| formula | symmetry | functional | DOS at the Fermi level [per eV per atom] |
|---|---|---|---|
| tetragonal CaCu$_{2}$Al$_{2}$ | P4/nmm | r2SCAN meta-GGA | 0.45 |
| SrPd2AlSn | P4/nmm | r2SCAN meta-GGA | 0.57 |
| orthorhombic Y$_{4}$GaSe$_{3}$ | Cmmm | r2SCAN meta-GGA | 0.36 |
| orthorhombic Ca$_{2}$Cu$_{5}$Si$_{3}$ | Ibam | r2SCAN meta-GGA | 0.36 |
| tetragonal LaIrC | P4$_{2}$/mmc | r2SCAN meta-GGA | 0.35 |
| tetragonal Sc$_{2}$BC$_{2}$ | I4/mmm | r2SCAN meta-GGA | 0.35 |
| tetragonal BaLa$_{4}$ | I4/mmm | r2SCAN meta-GGA | 1.07 |
| monoclinic Sr$_{2}$CaSbO$_{6}$ | P2$_{1}$/c | r2SCAN meta-GGA | 0.44 |
| hexagonal HoCuPb | P6$_{3}$/mmc | r2SCAN meta-GGA | 0.30 |
| tetragonal TiMnCo$_{2}$Ir$_{2}$Ga$_{2}$ | P$\bar{4}$m2 | r2SCAN meta-GGA | 0.21 |
| monoclinic La$_{3}$Co$_{2}$Ga$_{4}$ | C2/m | r2SCAN meta-GGA | 0.61 |
| tetragonal Sc$_{2}$AuAl | P4/mmm | r2SCAN meta-GGA | 0.52 |